Computed values

HSE06-D3(BJ) gives the band of the Hf-Cl stretch of Cl bonded to Hf (one mode per cell) at the reacting site before the step (O)2HfCl2* + H2O → (O)2HfCl(OH)* + HCl (earlier: HfCl4 binds at O-H and loses Cl as HCl, then the grafted group loses Cl as HCl to another O-H) on a-SiO2 with 4.1 surface OH sites per nm² (computational cell 1.5 nm² in area) (remark: such values missed their lab check in r2SCAN+rVV10; one small patch, and a learned potential made the glass; less sure, as it couples to atoms that were held) a wave number (harmonic) of 397 1/cm.
r2SCAN+rVV10 predicts that single Cd atom on freestanding monolayer 1H-WS2 with one W and three adjacent S atoms removed from the upper face (adsorbed from above) has an electrons lost by Cd according to Bader charge analysis of 0.49 e, a Hirshfeld magnetic moment of Cd of 0.00 μ_B, a total spin moment M_tot of 0.0 μ_B, a d_min(Cd–S) of 2.47 Å and a d_min(Cd–W) of 2.78 Å.
r2SCAN gives argon at an interstitial site in ZrSi2 (zirconium disilicide) [No. 63] (another low-energy configuration, substitutional Ar on the Si sublattice with the ejected Si left off-lattice, Ar with 2 Zr and 7 Si neighbors and 0.66 Å from the closest Si site of the perfect crystal) a ħω_min of the three Ar normal modes (frozen host) of 22 meV, an energy quantum of the second-highest of the three localised argon vibrations with the host held fixed of 23 meV and a vibrational quantum hν of Ar in a rigid host (stiffest of three modes) of 43 meV.
r2SCAN+rVV10 predicts that the reaction GeH3SiH3(g) + H* → GeH3* + SiH4(g) (exchange with a surface group; the molecule's Ge atom gives one of its own H atoms to the leaving group, and takes the surface's) at a surface Ge atom on H-covered Ge(110) (1.36 nm² cell) (remark: not checked against measurements) has an activation barrier relative to the adsorbed state of 1.46 eV, an ETS relative to separated reactants of 1.22 eV, a reverse barrier from the adsorbed products of 1.72 eV and an Ea,overall incl. desorption (largest energy increase from any state to a later one) of 1.46 eV.
r2SCAN on PBEsol geometries gives random substitution of tantalum by argon in Ta (tantalum) [No. 229] (defect-to-lattice-site ratio 6.0:100) (remark: many defects may have changed form on relaxing) an approximate percentage of the projected density of states at EF on Ta atoms of 99 % and an approximate percentage of the projected density of states at EF on Ar atoms of 1 %.
optB88-vdW//rev-vdW-DF2 gives atomic H adsorbed on Ir(211) precovered with 2.2 (Cp) per nm² (1.82 nm² cell) (remark: the same calculation in rev-vdW-DF2 missed its lab check on clean surfaces) a ΔEf (vs. H2(g)) of -0.58 eV.
HSE06 on r2SCAN geometries gives an O atom (of a hydroxyl; neighbours Zn at 1.93 Å (which has 4 O), In at 2.27 Å (7 O), Zn at 2.36 Å (5 O); H at 0.986 Å; 0.99 Å from the defect) at interstitial H (charge -1; as a hydroxyl; nearest metals Zn at 2.2 Å, Zn at 2.4 Å, Zn at 2.5 Å, In at 2.7 Å and In at 2.7 Å) in non-crystalline In-Zn oxide of metal composition In:Zn = 1:2 (remark: such values missed their lab check; a learned potential made the glass; metals trap two of the electrons, and in HSE06 such forms are almost never as stable as charge +1; includes a lasting rearrangement of the glass) a ¹⁷O C_Q of -4.59 MHz and an asymmetry parameter η of the electric field gradient tensor of 0.63.
r2SCAN-D4//ωB97X-D3(BJ) predicts that the gas-phase ion-pair formation e⁻ + Pt(OH)(dmap) → Pt(dmap)⁺ + OH⁻ + e⁻ (dmap: 1-dimethylamino-2-propoxo) (remark: not checked against measurements) has a thermochemical reaction threshold ΔE(0 K) of 8.77 eV.
r2SCAN predicts that a defect pair of a silicon substitutional on aluminum and a germanium substitutional on aluminum in wurtzite aluminum nitride (charge -2, Cs symmetry, atom: the defect's Si, with 4 N as neighbours) has a largest eigenvalue of the on-site force-constant matrix (all other atoms held fixed) of 44.5 eV/Å², an on-site IFC (intermediate axis, other atoms fixed) of 29.5 eV/Å² and an on-site force constant along the softest direction (all other atoms fixed) of 25.2 eV/Å².
HSE06 on r2SCAN geometries predicts that an O atom (bonded to 2 In and 2 Ga; 3.03 Å from the defect) at an O vacancy (charge +2; the missing O was bonded to 2 Ga; nearest metals Ga at 1.9 Å, Ga at 2.7 Å, Ga at 2.8 Å, In at 2.8 Å and Ga at 3.1 Å) in amorphous In-Ga oxide (In:Ga = 1:2) (remark: such values missed their lab check; a learned potential made the glass) has a ¹⁷O C_Q of -3.65 MHz.
r2SCAN gives cubic BN (F-43m) containing 1.3×10²¹ cm⁻³ substitutional Si on N sites (1.56% site fraction) (neutral dopants in a periodic supercell, lattice constants fixed at the undoped r2SCAN values, 3m site symmetry) (remark: not checked against measurements; another form is close in energy, and other methods may prefer it) a ⟨dNN⟩ around Si of 1.810 Å, a distance from Si to its closest neighboring atom of 1.785 Å, a length of the longest bond between silicon and its nearest neighbours of 1.885 Å, a deviation of the silicon position from the ideal site of 0.05 Å, a net magnetisation per impurity atom of 1 μ_B and an average nearest-neighbor distance of the replaced atom in the undoped crystal of 1.563 Å.
RPBE//r2SCAN+rVV10 predicts that a neutral Sn atom on Ge's site in clean strained Ge(001)-(2×1), ε∥ = −3.0% (slab model with a 1.20 nm² lateral cell) (remark: r2SCAN+rVV10 missed its lab check; includes a rearrangement of the surface) has a ΔE_seg (L9 → L3, sub-dimer-row site), <0 favourable of -0.23 eV and a segregation energy from the ninth to the fourth atomic layer (under a dimer row), negative if favourable of -0.06 eV.
PBEsol predicts that V2AlC (vanadium aluminum carbide) [No. 194] (MAX phase, relaxed shear along [2-1-10] on (0001)) (remark: the same calculation in r2SCAN missed its lab check) has a theoretical shear strength at the first true-stress peak of 15.4 GPa.
LAK on r2SCAN geometries gives an O atom (bonded to 2 In, 1 Ga and 1 Zn; 3.96 Å from the defect) at an O vacancy (charge 0; the missing O was bonded to 1 In and 2 Ga; nearest metals In at 1.5 Å, Ga at 1.6 Å, Ga at 2.4 Å, Zn at 2.7 Å and In at 3.4 Å) in amorphous mixed oxide of indium, gallium and zinc in the atomic proportions 3:1:1 (remark: such values missed their lab check; a learned potential made the glass; the sign means little, as η is near 1) a ¹⁷O C_Q of 2.67 MHz.
ωB97M-V/C-PCM//B3LYP-D4 predicts that the aqueous reaction between Si(OH)(NH2)2(N(SiH3)2) and H2O2 yielding Si(OH)(NH2)2(OOH) plus SiH3(NHSiH3) (1 M undissociated species in pure water, implicit solvent only) (remark: checked against only a few measurements) has a reaction Gibbs energy ΔrG at 25 °C of -23.2 kJ mol⁻¹.
r2SCAN predicts that aluminum vacancy (V_Al) in the vicinity of the Al2O3/Al0.25Ga0.75N(0001) interface (interface 2: N-polar Al0.25Ga0.75N(000-1) against Al2O3, site 4.1 Å into Al0.25Ga0.75N with 4 N neighbours) (remark: one site in one model; the same calculation in HSE06 missed its lab check) has a defect effective U parameter centered on charge state -1 of 0.48 eV and a defect effective U parameter centered on charge state -2 of 0.43 eV.